Relaxed structures from a DFT study of Mg on C's site next to Sn on C's site in C (Fd-3m)

They can include metastable forms and reference structures, such as a clean host or a free molecule. Learned potentials proposed many of the starting structures, and made any amorphous part.

A periodic cell (C510MgSn), relaxed in r2SCAN:
512
Lattice="0 0 14.2401 0 -14.2401 0 14.2401 0 0" pbc="T T T"
C 1.779 -12.467 -0.001
C 0.003 -3.564 0.002
C 3.575 -3.575 0.008
C 1.788 -1.788 0.008
C 12.467 -1.779 -0.001
C 0.004 -0.004 0.002
C 3.564 -0.004 0.002
C 6.23 -8.057 0.836
C 4.421 -6.299 0.817
C 8.057 -6.23 0.836
C 6.299 -4.421 0.817
C 0.892 -13.355 0.891
C 4.452 -13.351 0.889
C 11.576 -13.35 0.888
C 8.019 -13.343 0.884
C 2.667 -11.578 0.887
C 6.232 -11.576 0.882
C 9.796 -11.573 0.884
C 13.35 -11.576 0.888
C 0.882 -9.803 0.885
C 4.447 -9.805 0.878
C 8.017 -9.805 0.873
C 11.573 -9.796 0.884
C 2.655 -8.035 0.875
C 9.805 -8.017 0.873
C 13.343 -8.019 0.884
C 0.871 -6.245 0.881
C 11.576 -6.232 0.882
C 2.658 -4.484 0.879
C 13.351 -4.452 0.889
C 9.804 -4.447 0.878
C 0.899 -2.678 0.898
C 4.484 -2.658 0.879
C 8.035 -2.655 0.875
C 11.578 -2.667 0.887
C 2.678 -0.899 0.898
C 6.245 -0.871 0.881
C 9.803 -0.882 0.885
C 13.355 -0.892 0.891
C 7.125 -8.927 1.75
C 5.349 -7.178 1.695
C 8.927 -7.126 1.75
C 3.437 -5.519 1.657
C 7.178 -5.349 1.695
C 5.519 -3.437 1.657
C 5.345 -14.234 1.778
C 8.919 -14.221 1.777
C -0.001 -12.465 1.78
C 3.558 -12.464 1.779
C 7.124 -12.459 1.775
C 10.687 -12.458 1.777
C 1.773 -10.691 1.776
C 5.338 -10.69 1.77
C 8.906 -10.687 1.772
C 12.458 -10.688 1.777
C 3.55 -8.916 1.771
C 10.687 -8.906 1.772
C 14.221 -8.919 1.777
C 1.728 -7.167 1.773
C 12.459 -7.124 1.775
C 10.69 -5.338 1.77
C 14.234 -5.346 1.778
C 1.788 -3.575 1.795
C 8.916 -3.551 1.771
C 12.464 -3.558 1.779
C 0.003 -1.782 1.784
C 3.575 -1.788 1.795
C 10.691 -1.774 1.776
C 7.167 -1.728 1.773
C 1.782 -0.004 1.784
C 12.465 0 1.78
C 6.316 -6.316 2.433
C 8.055 -8.055 2.629
C 2.597 -6.299 2.641
C 6.299 -2.597 2.641
C 2.669 -13.351 2.672
C 6.234 -13.344 2.669
C 9.802 -13.339 2.667
C 13.349 -13.349 2.671
C 0.885 -11.577 2.67
C 4.447 -11.575 2.667
C 8.014 -11.571 2.665
C 11.573 -11.573 2.668
C 2.658 -9.805 2.667
C 6.23 -9.805 2.656
C 9.803 -9.803 2.663
C 13.339 -9.802 2.667
C 0.856 -8.042 2.665
C 4.439 -8.026 2.66
C 11.571 -8.014 2.665
C 9.805 -6.23 2.656
C 13.344 -6.234 2.669
C 0.882 -4.455 2.675
C 8.026 -4.44 2.66
C 11.575 -4.447 2.667
C 2.658 -2.658 2.705
C 9.804 -2.658 2.667
C 13.351 -2.669 2.672
C 0.882 -0.882 2.678
C 4.455 -0.882 2.675
C 8.042 -0.856 2.665
C 11.577 -0.885 2.67
Sn 4.711 -4.712 2.932
C 5.325 -8.924 3.545
C 8.92 -8.92 3.548
C 7.194 -7.195 3.456
C 8.924 -5.325 3.545
C 3.558 -14.234 3.566
C 7.13 -14.225 3.561
C 10.692 -14.228 3.561
C 14.234 -14.234 3.563
C 1.775 -12.463 3.562
C 5.34 -12.459 3.56
C 8.905 -12.455 3.558
C 12.46 -12.46 3.56
C 3.55 -10.69 3.558
C 7.12 -10.685 3.554
C 10.685 -10.685 3.557
C 14.228 -10.692 3.561
C 1.745 -8.933 3.561
C 12.455 -8.905 3.558
C 3.474 -7.178 3.569
C 10.685 -7.121 3.554
C 14.225 -7.13 3.561
C 1.754 -5.344 3.564
C 12.459 -5.34 3.56
C 10.69 -3.55 3.558
C 14.234 -3.558 3.566
C 7.178 -3.475 3.569
C 1.76 -1.76 3.569
C 5.344 -1.754 3.564
C 12.463 -1.775 3.562
C 8.933 -1.745 3.561
C 3.436 -3.437 3.739
Mg 6.017 -6.017 4.237
C 6.229 -11.57 4.449
C 9.793 -11.568 4.448
C 4.436 -9.805 4.45
C 8.014 -9.797 4.443
C 11.568 -9.793 4.448
C 2.616 -8.057 4.45
C 6.217 -8.07 4.437
C 9.797 -8.014 4.443
C 8.07 -6.217 4.437
C 11.57 -6.229 4.449
C 9.805 -4.436 4.45
C 8.057 -2.616 4.45
C 0.884 -13.347 4.455
C 4.449 -13.344 4.454
C 8.015 -13.34 4.451
C 11.574 -13.344 4.451
C 2.662 -11.576 4.452
C 13.344 -11.574 4.451
C 0.869 -9.809 4.451
C 13.34 -8.015 4.451
C 4.213 -6.316 4.536
C 0.871 -6.236 4.456
C 2.597 -4.421 4.519
C 13.344 -4.449 4.454
C 6.316 -4.213 4.536
C 0.871 -2.661 4.465
C 11.576 -2.662 4.452
C 4.421 -2.597 4.519
C 2.661 -0.871 4.465
C 6.236 -0.871 4.456
C 9.809 -0.869 4.451
C 13.347 -0.884 4.455
C 1.772 -14.23 5.348
C 8.908 -14.227 5.343
C 12.46 -14.234 5.344
C 3.555 -12.459 5.344
C 7.122 -12.454 5.342
C 10.682 -12.456 5.341
C 14.234 -12.46 5.344
C 1.766 -10.691 5.344
C 5.334 -10.685 5.341
C 8.901 -10.68 5.338
C 12.456 -10.682 5.341
C 3.53 -8.927 5.346
C 7.118 -8.91 5.338
C 10.68 -8.901 5.338
C 14.226 -8.908 5.343
C 8.91 -7.118 5.338
C 12.454 -7.122 5.342
C 10.685 -5.334 5.341
C 12.459 -3.555 5.344
C 8.927 -3.53 5.346
C 10.691 -1.766 5.344
C 14.23 -1.772 5.348
C 5.34 -14.225 5.35
C 5.236 -7.194 5.415
C 1.75 -7.132 5.352
C 3.475 -5.349 5.398
C 14.225 -5.34 5.35
C 7.194 -5.236 5.415
C 1.728 -3.553 5.387
C 5.349 -3.475 5.398
C 3.553 -1.728 5.387
C 7.132 -1.75 5.352
C 2.664 -13.343 6.239
C 6.231 -13.34 6.235
C 9.793 -13.342 6.232
C 13.347 -13.348 6.234
C 0.881 -11.574 6.235
C 4.445 -11.571 6.234
C 8.01 -11.566 6.23
C 11.568 -11.568 6.231
C 2.653 -9.805 6.237
C 6.223 -9.797 6.234
C 9.787 -9.787 6.227
C 13.342 -9.793 6.232
C 0.871 -8.017 6.237
C 8.003 -8.004 6.224
C 11.566 -8.01 6.23
C 9.797 -6.223 6.234
C 13.34 -6.231 6.235
C 4.439 -4.439 6.246
C 11.571 -4.445 6.234
C 9.805 -2.653 6.237
C 13.343 -2.664 6.239
C 0.884 -0.884 6.238
C 8.017 -0.871 6.237
C 11.574 -0.881 6.235
C 4.409 -8.055 6.275
C 2.616 -6.23 6.277
C 6.217 -6.217 6.29
C 0.856 -4.445 6.262
C 8.055 -4.409 6.275
C 2.655 -2.655 6.255
C 6.23 -2.616 6.277
C 4.445 -0.856 6.262
C 3.556 -14.221 7.139
C 7.123 -14.227 7.128
C 10.682 -14.233 7.123
C 14.236 -14.237 7.126
C 1.773 -12.459 7.126
C 5.338 -12.455 7.126
C 8.901 -12.454 7.122
C 12.458 -12.458 7.122
C 3.552 -10.687 7.127
C 7.118 -10.68 7.121
C 10.677 -10.678 7.12
C 14.233 -10.682 7.123
C 1.767 -8.906 7.126
C 5.328 -8.92 7.14
C 8.896 -8.896 7.116
C 12.454 -8.901 7.122
C 3.53 -7.125 7.147
C 7.118 -7.118 7.13
C 10.68 -7.118 7.121
C 14.226 -7.123 7.128
C 5.325 -5.325 7.144
C 8.92 -5.328 7.14
C 12.455 -5.338 7.126
C 3.55 -3.551 7.136
C 10.687 -3.552 7.127
C 14.221 -3.556 7.139
C 7.125 -3.53 7.147
C 1.771 -1.771 7.137
C 8.906 -1.767 7.126
C 12.459 -1.774 7.126
C 1.745 -5.341 7.153
C 5.341 -1.745 7.153
C 0.886 -13.349 8.016
C 4.447 -13.339 8.022
C 8.012 -13.342 8.013
C 11.57 -13.346 8.013
C 2.664 -11.573 8.016
C 6.228 -11.568 8.013
C 9.79 -11.566 8.01
C 13.346 -11.57 8.013
C 0.881 -9.794 8.014
C 4.443 -9.803 8.023
C 8.007 -9.787 8.007
C 11.566 -9.79 8.01
C 2.653 -8.017 8.025
C 6.223 -8.014 8.017
C 9.787 -8.007 8.007
C 13.342 -8.012 8.013
C 0.869 -6.231 8.029
C 4.436 -6.23 8.025
C 8.014 -6.223 8.017
C 11.568 -6.228 8.013
C 2.658 -4.447 8.025
C 6.23 -4.436 8.025
C 9.803 -4.443 8.023
C 13.339 -4.447 8.022
C 0.882 -2.665 8.023
C 4.447 -2.658 8.025
C 8.017 -2.653 8.025
C 11.573 -2.664 8.016
C 2.665 -0.882 8.023
C 6.231 -0.869 8.029
C 9.794 -0.881 8.014
C 13.349 -0.886 8.016
C 1.777 -14.237 8.909
C 5.34 -14.228 8.912
C 8.903 -14.233 8.902
C 12.46 -14.237 8.903
C 3.557 -12.458 8.908
C 7.121 -12.456 8.902
C 10.68 -12.457 8.9
C 14.237 -12.46 8.903
C 1.774 -10.683 8.903
C 5.336 -10.685 8.905
C 8.9 -10.678 8.898
C 12.457 -10.68 8.9
C 3.552 -8.906 8.907
C 7.118 -8.901 8.9
C 10.677 -8.9 8.898
C 14.233 -8.903 8.902
C 1.766 -7.124 8.911
C 5.334 -7.12 8.905
C 8.901 -7.118 8.9
C 12.455 -7.121 8.902
C 3.55 -5.338 8.91
C 7.12 -5.334 8.905
C 10.685 -5.337 8.905
C 14.228 -5.341 8.912
C 1.773 -3.556 8.911
C 5.338 -3.55 8.91
C 8.906 -3.552 8.907
C 12.458 -3.557 8.908
C 3.556 -1.774 8.911
C 7.124 -1.766 8.911
C 10.683 -1.774 8.903
C 14.237 -1.777 8.909
C 2.668 -13.35 9.796
C 6.231 -13.344 9.794
C 9.792 -13.346 9.79
C 13.35 -13.35 9.793
C 0.887 -11.573 9.793
C 4.447 -11.573 9.793
C 8.011 -11.568 9.788
C 11.57 -11.57 9.79
C 2.664 -9.796 9.793
C 6.228 -9.793 9.788
C 9.79 -9.79 9.786
C 13.346 -9.793 9.79
C 0.881 -8.015 9.794
C 4.445 -8.014 9.791
C 8.01 -8.01 9.786
C 11.568 -8.011 9.788
C 2.662 -6.232 9.796
C 6.229 -6.229 9.79
C 9.793 -6.228 9.788
C 13.344 -6.231 9.794
C 0.885 -4.45 9.797
C 4.447 -4.447 9.795
C 8.014 -4.445 9.791
C 11.573 -4.447 9.793
C 2.667 -2.667 9.798
C 6.232 -2.662 9.796
C 9.796 -2.664 9.793
C 13.35 -2.668 9.796
C 0.888 -0.889 9.797
C 4.45 -0.885 9.797
C 8.015 -0.881 9.794
C 11.573 -0.887 9.793
C 7.123 -14.234 10.68
C 10.683 -14.237 10.68
C 1.778 -12.463 10.683
C 5.34 -12.46 10.68
C 8.902 -12.458 10.678
C 12.46 -12.46 10.68
C 3.557 -10.688 10.678
C 7.121 -10.682 10.676
C 10.68 -10.68 10.677
C 14.237 -10.683 10.68
C 1.773 -8.906 10.679
C 5.338 -8.905 10.675
C 8.901 -8.901 10.674
C 12.458 -8.902 10.678
C 3.555 -7.124 10.679
C 7.122 -7.122 10.674
C 10.682 -7.121 10.676
C 14.234 -7.124 10.68
C 1.775 -5.342 10.683
C 5.34 -5.34 10.679
C 8.905 -5.338 10.675
C 12.46 -5.34 10.68
C -0.001 -3.559 10.685
C 3.558 -3.558 10.684
C 7.124 -3.555 10.679
C 10.687 -3.557 10.678
C 1.779 -1.779 10.687
C 5.341 -1.775 10.683
C 8.906 -1.774 10.679
C 12.463 -1.778 10.683
C 0 0 10.684
C 3.559 0 10.685
C 0.89 -13.353 11.573
C 4.451 -13.349 11.569
C 8.014 -13.347 11.568
C 11.573 -13.35 11.57
C 2.668 -11.576 11.57
C 6.231 -11.574 11.564
C 9.792 -11.57 11.566
C 13.35 -11.573 11.57
C 0.886 -9.796 11.569
C 4.447 -9.802 11.559
C 8.012 -9.793 11.562
C 11.57 -9.793 11.566
C 2.664 -8.019 11.563
C 6.231 -8.015 11.56
C 9.793 -8.012 11.562
C 13.347 -8.014 11.568
C 0.884 -6.235 11.567
C 4.449 -6.234 11.564
C 8.015 -6.231 11.56
C 11.574 -6.231 11.564
C 2.669 -4.452 11.571
C 13.349 -4.451 11.569
C 6.234 -4.449 11.564
C 9.802 -4.447 11.559
C 0.892 -2.671 11.575
C 4.452 -2.669 11.571
C 8.019 -2.664 11.563
C 11.576 -2.668 11.57
C 2.671 -0.892 11.575
C 6.235 -0.884 11.567
C 9.796 -0.886 11.569
C 13.353 -0.89 11.573
C 5.34 -10.692 12.448
C 3.556 -8.919 12.441
C 7.123 -8.908 12.447
C 5.34 -7.13 12.445
C 8.908 -7.123 12.447
C 7.13 -5.34 12.445
C 10.692 -5.341 12.448
C 8.919 -3.556 12.441
C 5.343 -14.234 12.454
C 8.906 -14.237 12.457
C 0 -12.464 12.46
C 3.559 -12.465 12.46
C 7.123 -12.46 12.454
C 10.683 -12.46 12.457
C 1.777 -10.689 12.457
C 8.903 -10.682 12.453
C 12.46 -10.683 12.457
C 10.682 -8.903 12.453
C 14.236 -8.906 12.457
C 1.772 -7.128 12.45
C 12.46 -7.124 12.454
C 3.558 -5.346 12.454
C 14.234 -5.343 12.454
C 1.782 -3.564 12.464
C 5.345 -3.558 12.454
C 12.465 -3.559 12.46
C 0.004 -1.782 12.464
C 3.564 -1.782 12.464
C 7.128 -1.772 12.45
C 10.688 -1.777 12.457
C 1.782 -0.004 12.464
C 12.464 0 12.46
C 6.235 -13.347 13.344
C 9.796 -13.349 13.347
C 0.888 -11.577 13.349
C 4.45 -11.577 13.345
C 8.015 -11.574 13.341
C 11.573 -11.573 13.347
C 2.665 -9.803 13.342
C 6.231 -9.809 13.329
C 9.794 -9.794 13.342
C 13.349 -9.796 13.347
C 0.884 -8.018 13.344
C 4.445 -8.042 13.316
C 8.017 -8.017 13.331
C 11.574 -8.015 13.341
C 2.661 -6.245 13.331
C 6.236 -6.236 13.332
C 9.809 -6.231 13.329
C 13.347 -6.235 13.344
C 0.882 -4.457 13.342
C 4.455 -4.455 13.342
C 8.042 -4.445 13.316
C 11.577 -4.45 13.345
C 6.245 -2.661 13.332
C 9.803 -2.665 13.342
C 4.457 -0.882 13.342
C 8.018 -0.884 13.344
C 11.577 -0.889 13.349
C 2.671 -13.355 13.352
C 13.353 -13.353 13.35
C 2.678 -2.678 13.359
C 13.355 -2.671 13.352
C 0.895 -0.895 13.356
C 7.128 -14.23 14.232
C 10.688 -14.237 14.237
C 5.341 -12.463 14.235
C 8.906 -12.459 14.234
C 12.463 -12.463 14.238
C 3.556 -10.691 14.234
C 7.124 -10.691 14.226
C 10.683 -10.683 14.234
C 14.237 -10.689 14.237
C 1.771 -8.917 14.232
C 5.341 -8.933 14.205
C 8.906 -8.906 14.227
C 12.459 -8.906 14.234
C 3.553 -7.167 14.188
C 7.132 -7.132 14.21
C 10.691 -7.124 14.226
C 14.23 -7.128 14.232
C 1.76 -5.348 14.221
C 5.344 -5.344 14.214
C 8.933 -5.341 14.205
C 12.463 -5.342 14.235
C 7.167 -3.553 14.188
C 10.691 -3.556 14.234
C 5.348 -1.76 14.221
C 8.917 -1.771 14.232
